First-principles data

At the r2SCAN level, a random alloy of Ta0.722Mo0.278Si2 in P6222 (remark: Its Ta was calculated without spin, though such an ion may have a moment. In our three tests the state with spin was the lower, so these values may be a wrong state's) shows a volume of 14.1 Å³ per atom.

According to r2SCAN, a configurationally random alloy of Sc<sub>0.5</sub>Mn<sub>0.5</sub>Ni in Pm-3m has a volume of 13.9 Å³ per atom.

According to r2SCAN, S2 Sc4 Si1 in Cmcm has a volume of 19.3 Å³ per atom.

At the r2SCAN level, Sn1 Te1 Zr1 in P4/nmm shows a volume of 24.6 Å³ per atom.

According to r2SCAN+U, a configurationally random alloy of GdCr<sub>0.75</sub>V<sub>0.25</sub>O<sub>3</sub> in Pnma has a volume of 11.3 Å³ per atom.

At the r2SCAN level, a configurationally random alloy of Sr<sub>0.246</sub>Ca<sub>0.754</sub>O in Fm-3m shows a volume of 14.6 Å³ per atom.

At the r2SCAN+rVV10 level, Ca2 Co1 Si1 in Fmm2 shows a volume of 25.8 Å³ per atom.

At the r2SCAN level, a configurationally random alloy of Mg<sub>2</sub>Si<sub>0.257</sub>Sn<sub>0.743</sub> in Fm-3m shows a volume of 24.6 Å³ per atom.